1. RhPd3 (I4/mmm): HSE06 calculated bandgap energy 0.00 eV
2. Mg2Zr2Ti (I4/mmm), (110) surface plane, 8.5 Å thick film: HSE06 calculated bandgap energy 0.00 eV
3. BaMgAu2Zn, slab model of the (100) surface, ~9 Å thick, outermost Au replaced by Ag: HSE06 calculated bandgap energy 0.00 eV
4. VNbO4 (I4_1/a): BEEF-vdW (remark: doubtful: the gap is so narrow that the bands may be crossed or inverted) calculated bandgap energy 0.10 eV
5. TaNbAu4 (Cmmm): r2SCAN+SOC calculated bandgap energy 0.00 eV
6. Mg2Ni3O8 (C2/m): vdW-DF-cx calculated bandgap energy 0.69 eV
7. VNi2Ge, (010) film, about 8 Å thick (on the ordered crystal's own axes), with Pt for the outermost Ni: rev-vdW-DF2 calculated bandgap energy 0.00 eV
8. NbV4Mn5 (P4/mmm), (101) surface plane, 11.3 Å thick film: GGA-PBEsol calculated bandgap energy 0.00 eV
9. HfN, (11-20) film, about 8 Å thick, with Mo for the outermost Hf: r²SCAN calculated bandgap energy 0.00 eV
10. fluorite protactinium(IV) oxide, (110) surface plane, 3.8 Å thick film: HSE06 calculated bandgap energy 0.00 eV
11. Mo8C3P (P422): GGA-PBEsol calculated bandgap energy 0.00 eV
12. Nb2TiMoC4 (I-4m2): HISS calculated bandgap energy 0.00 eV